| formula | system | method | result |
|---|---|---|---|
| α-cristobalite SiO2(101) with 4.9 single silanols per nm² | etch step (*O)3SiF + MeOH(g) → (*O)2SiF(OCH3) + *OH (MeOH breaking the Si-O back bond), 1.63 nm² cell | r²SCAN+rVV10 | new Si-O bond length in the product 1.62 Å; new O-H bond length in the product 0.98 Å |
| Si(111) with one H on each top Si atom | etch step (*Si)3SiH + MeOH(g) → (*Si)3Si(OCH3) + H2(g) (MeOH replacing H), 1.15 nm² surface cell | r²SCAN+rVV10 | new Si–O bond length in the product 1.65 Å |